Hf₃ZnB₄ (space group P-6m2) by DFT (r2SCAN) -> formation energy per atom -0.80 eV/atom
LiAgTe (space group F-43m) by hybrid DFT (HSE06) -> formation energy per atom -0.69 eV/atom
BaMgTa2O6 (space group R3) by DFT (PBEsol) -> formation energy per atom -2.68 eV/atom
Zr₄TiTe₄ (space group I4/m) by DFT (LDA) -> formation energy per atom -0.88 eV/atom
AgTe₃ (space group R-3m) by optB86b-vdW -> formation energy per atom 0.03 eV/atom
CaCoPt₂Si₂ (space group Cmmm) by DFT (r2SCAN) -> formation energy per atom -0.83 eV/atom
RbNdO₂ (space group R-3m) by DFT (r2SCAN) -> formation energy per atom -2.80 eV/atom
CaPd₂I₆ (space group C2/m) by r²SCAN+rVV10 -> formation energy per atom -0.66 eV/atom